crystal	symmetry	case	method	remark	result
protolysis reaction RhCl(CO)2(g) + HN(CH3)2(g) → Rh(N(CH3)2)(CO)2(g) + HCl(g)	-	-	ωB97M-V//ωB97X-D3(BJ)	this method missed its lab check on transition metals' reaction enthalpies	enthalpy of reaction at 298 K 73.8 kJ/mol; free enthalpy of reaction ΔrG at 100 °C and 1 bar 85.0 kJ/mol; free enthalpy of reaction ΔrG at 200 °C and 1 bar 88.3 kJ/mol; free enthalpy of reaction ΔrG at 300 °C and 1 bar 91.4 kJ/mol; free enthalpy of reaction ΔrG at 400 °C and 1 bar 94.4 kJ/mol
IM2 along the aqueous-phase pathway for Si–N bond breaking by the OH⁻ anion in the Si(OH)3-NHSiH3 cluster model of silicon nitride	-	3 further explicit waters, etchant at 1 mol/L, associative path; at this point: adduct	ωB97M-V/SMD//B3LYP-D4	-	Wiberg bond index (WBI) for the Si-N bond to the departing group 0.35; IAO atomic charge at the Si centre 1.85 e; IAO charge on the leaving N -0.94 e
non-crystalline InGaZnO4	-	Zn atom (bonded to 4 O at 1.86 to 2.11 Å), melt-quench model no. 7, without defects	r²SCAN	such values missed their lab check; a learned potential made the glass	⁶⁷Zn quadrupole coupling C_Q (eQV_zz/h) -28.8 MHz; asymmetry parameter of the nuclear quadrupole interaction 0.78
reaction Ir(acac)(CO)2* → Ir(acac)(CO)* + CO* on Ir(111) precovered with 7.4 Si per nm²	-	1.61 nm² cell, acac: acetylacetonate	harmonic transition-state theory on optB88-vdW//rev-vdW-DF2	the same calculation in rev-vdW-DF2 missed its lab check on clean surfaces' barriers; only an estimate, as no saddle converged; may be too fast, as any rise to the separated fragments isn't counted	log10(kf/s⁻¹) at 200 °C 8.4; log10(kf/s⁻¹) at 300 °C 9.4; log10(kf/s⁻¹) at 400 °C 10.0; log10 of the reaction probability per gas-surface collision at 300 °C 0.0
the reaction Rh(C2H4)2(Cp)* → Rh(cyclo[CCHCHCHCH])(C2H4)2* + H* on Rh(111) precovered with 5.1 H per nm²	-	1.57 nm² cell	harmonic transition-state theory on RPBE//rev-vdW-DF2	any barrier to entering the layer is left out; may be too fast, as any rise to the separated fragments isn't counted	log10 of the reactive sticking coefficient at 300 °C, neglecting site blocking by the layer -11.2
normal spinel MgAl2O4	-	B at the O position	DD-RSH-CAM	the host's gap may be too wide	(+3/+2) CTL above the VBM 5.38 eV; (+3/+2) CTL below the CBM 3.86 eV; (0/-1) CTL above the VBM 6.85 eV; (0/-1) CTL below the CBM 2.39 eV; (-1/-2) CTL above the VBM 7.63 eV; (-1/-2) CTL below the CBM 1.60 eV
silicon (110) surface, fully hydrogen-terminated with one H per top Si atom, after adsorbing 0.8 HF per nm²	-	surface unit cell of 1.25 nm²	r2SCAN+rVV10	a rebuilt layer, which a real surface needn't reach	avg. Bader partial charge, added F on 1 Si -0.88 e; mean length of the F-Si bonds formed by added F with Si coordination number 1 1.614 Å
amorphous SiO2 with 4.1×10¹⁴ OH/cm²	-	reaction O-H* + WCl5 → O-WCl4* + HCl at a full inhibitor layer of acetic acid (bound by AcOH + OH* → C2H3O2* + H2O; 3.4 per nm²), 1.45 nm² supercell, gas pressure 10 Pa	transition-state theory on HSE06-D3(BJ)//r2SCAN+rVV10	not checked against measurements; one patch of a glass that a learned potential made; the slab has a lower form; with estimated vibrations	base-10 logarithm of the unimolecular rate constant from the adsorbed state in s⁻¹ at 400 °C -7.5
an isolated pair of neutral Zn and Hf atoms	-	lowest electronic state found	scalar-relativistic r2SCAN	-	HOMO energy at 0.8 Å -4.60 eV; HOMO energy at 0.9 Å -4.06 eV; HOMO energy at 1 Å -3.70 eV; HOMO energy at 1.1 Å -3.43 eV; HOMO energy at 1.2 Å -4.23 eV; HOMO energy at 1.3 Å -4.26 eV
adsorbate-free amorphous HfO2	-	reaction SiMe3(NMe2) → SiMe3* + NMe2* (dissociative adsorption), 1.19 nm² surface cell	RPBE//r2SCAN+rVV10	not checked against measurements; one patch of a glass that a learned potential made	adsorption energy prior to reaction (negative values indicate binding) 0.19 eV; reaction energy relative to the separated reactants -0.40 eV; reaction energy (from the separated reactants to the product, at the best site found) -0.52 eV
gas-phase ion-pair formation e⁻ + GeCl3(NEt2) → GeCl3⁻ + NEt2⁺ (rearranged) + e⁻	-	-	ωB97M-V//ωB97X-D3(BJ)	not checked against measurements	minimum energy thermochemically required for the reaction at 0 K 4.24 eV
HfO2/Si(001)	-	Hf atom (bonded to 5 O at 1.99 to 2.25 Å; 2.0 Å from the defect's centre; 2.7 Å into the amorphous HfO2 from the interface) at an O vacancy (charge 0; 4.2 Å into the amorphous HfO2 from the interface) in a stack	PBEsol ΔSCF on HSE06 geometries	atoms' shifts narrowly missed their lab check; one small model of the interface; without the defect, a final state kept from drawing electrons into an empty level; the frozen core made Hf's shifts 21% too large in test molecules	change in the same atom's Hf 4f binding energy on introducing the defect -0.54 eV; initial-state contribution to the Hf 4f core-level shift relative to the same atom without the defect -0.05 eV; Hf 4f chemical shift due to final-state effects, relative to the same atom in the defect-free system -0.49 eV
substitutional F on the O site in amorphous Ga-Zn-O (Ga:Zn = 1:2)	-	O site with d(O–Ga) = 1.89 Å and d(O–Zn) = 1.96, 2.01, 2.02 Å in the defect-free cell	HISS	a learned potential made the glass; not checked against measurements; one site in one model	reaction energy Er for occupying the vacant O site from ½F2 (charge state going from 0 to +1, electron chemical potential at the CBM, negative if downhill) -4.27 eV; reaction energy Er for occupying the vacant O site from ½F2 (charge state going from +2 to +1, electron chemical potential at the CBM, negative if downhill) -5.45 eV
gallium-doped wurtzite Al0.75Sc0.25N (16.7% of cation sites)	-	relaxed lattice parameters and positions (zero stress), one Al28Sc12Ga8N48 SQS, no configurational averaging	r2SCAN+rVV10	-	lattice constant a 3.228 Å; c-axis length 5.052 Å
TiN	Fm-3m	Ni diffusion by exchange with a vacancy, N-site species + V_N pair, chemical-potential range cut off by elemental precipitation or spontaneous vacancies, stability against other compounds not imposed	r²SCAN	this method missed its lab check; diffusion in real samples may be far faster	diffusion activation energy at the equilibrium vacancy concentration under Ti-rich conditions 2.79 eV; diffusion activation energy at the equilibrium vacancy concentration under N-rich conditions 5.00 eV
yttrium-doped wurtzite Al0.75Sc0.25N (2.08% of cation sites)	-	zero stress, single Al35Sc12YN48 SQS, homogeneous polarization switching via the nonpolar h-BN-like phase	PBEsol	-	c-axis spontaneous polarization, half the polarization change on switching 114.6 μC/cm2
dissociation of adsorbed SiHCl3 into adsorbed SiCl3 and H on the Co/Si-terminated CoSi(100) surface	-	-	harmonic transition-state theory on RPBE//rev-vdW-DF2	a pose with a barely broken bond is lower; it probably has a faster way to split; an earlier saddle may be higher; further bonds break past the saddle	log10(kf/s⁻¹) at 200 °C 12.9; log10(kf/s⁻¹) at 300 °C 12.9; log10(kf/s⁻¹) at 400 °C 12.9
amorphous In-Ga-Zn oxide (In:Ga:Zn = 1:3:2)	-	Zn atom (bonded to 4 O; 3.60 Å from the defect) (the lower in shift of 2 such) at an O vacancy (charge +2; the missing O was bonded to 2 In and 1 Zn; nearest metals In at 2.2 Å, In at 2.5 Å, Zn at 2.7 Å, Ga at 3.4 Å and Ga at 3.5 Å)	r²SCAN	not checked against measurements; a learned potential made the glass; includes a lasting rearrangement of the glass; without the cell's charged background, about 0.2 eV higher per unit of positive charge; with the core hole its sign may differ	Zn 1s XPS binding energy shift (initial-state approximation) referenced to the mean of all Zn sites in the defect-free film -0.07 eV; initial-state Zn 1s core-level shift (CLS) from the same atom's binding energy in the pristine structure -0.07 eV
F-terminated amorphous Al2O3 (7.2 F nm⁻²)	-	reaction F* + HfCl4 → Cl* + HfFCl3, 1.11 nm² supercell, gas pressure 10 Pa	transition-state theory on HSE06-D3(BJ)//r2SCAN+rVV10	not checked against measurements; one patch of a glass that a learned potential made; other bonds change too; the slab has a lower form; with estimated vibrations	Ea for desorption of the gaseous product (Arrhenius, 250 °C) 1.52 eV; log10(k_des/s⁻¹) of the gaseous product at 250 °C 3.7
Mo(HCl)(NH2)Cl4(ads) on β-Mo2N(001) (Mo/N-term.)	-	-	rev-vdW-DF2	this method missed its lab check; some starts fell apart, so it may be short-lived	energy of formation from Mo(s), HCl(g), NH3(g) and H2(g) -4.68 eV
amorphous Si3N4, surface groups: 4.3 NH2/nm² + 4.3 NH/nm²	-	Hf(NO3)4 adsorbed on a full inhibitor layer of acetylacetone (enol) (bound by Hacac + NH2* → C5H7O2* + NH3; 3.4 per nm²), less one molecule per cell,, 1.16 nm² supercell, gas pressure 10 Pa	transition-state theory on HSE06-D3(BJ)//r2SCAN+rVV10	not checked against measurements; one patch of a glass that a learned potential made; the slab has a lower form; with estimated vibrations	log₁₀ of the equilibrium fractional surface coverage of the undissociated molecule at 250 °C, reactions excluded -3.2
non-crystalline Ga2O3	-	O atom (bonded to 4 Ga; 2.66 Å from the defect) at an O vacancy holding two H (charge 0; as two H on metals; the missing O was bonded to 3 Ga; nearest metals Ga at 1.7 Å, Ga at 1.9 Å, Ga at 2.1 Å, Ga at 2.9 Å and Ga at 3.2 Å)	r²SCAN	not checked against measurements; a learned potential made the glass; with the core hole its sign may differ	O 1s XPS binding energy shift (initial-state approximation) referenced to the mean of all O sites in the defect-free film 0.19 eV; initial-state O 1s core-level shift (CLS) from the same atom's binding energy in the pristine structure 0.15 eV
one Na atom on a free-standing 1H-WS2 monolayer with an S tetravacancy, two adjacent sites vacant in both the top and bottom faces	-	-	r2SCAN+rVV10	this method missed its lab check	depth of the deepest binding site below the free-atom energy (positive if bound) 2.56 eV; saddle-point energy for passing through, measured from the free-atom limit 2.14 eV; E_f at the lowest-energy site (μ_Na = bulk Na) -1.42 eV; transition-state energy for passing through the sheet, relative to bulk Na 3.28 eV; ΔE_min (ref. adatom on pristine sheet) -1.51 eV; ETS for penetration vs. adatom on the pristine sheet 3.19 eV
glassy Zn2SiO4	-	reaction Si-O + HF → Si-F + H-O of one molecule with one Si-O bond, one scissile bond (1.64 Å, chosen for a low TS), attacked Si center bound to 4 O, leaving-group O to 1 Si and 2 Zn at 108° and 125° to the scissile bond	r2SCAN on r2SCAN+rVV10 geometries	the same calculation in r2SCAN+rVV10 missed its lab check on reaction energies; a learned potential made the glass; other bonds change too; the search is unsure in glasses with a metal; includes a lasting rearrangement of the glass	overall reaction energy from the free gas molecule and guest-free glass to the product (negative if downhill) -0.38 eV